DFT results

Q: What does WC give for a two-dimensional (2D) nanosheet of SnPtSe2S2 (remark: doubtful: it includes the strain energy of another functional's geometry)?
A: The energy of formation is -0.42 eV/atom.

Task: estimate the MACE-MPA-0 (machine-learned potential) result for a two-dimensional (2D) nanosheet of NbMoSe4 (No. 59) (1 layer) (remark: doubtful: it includes the strain energy of another functional's geometry).
Answer: energy of formation -0.77 eV/atom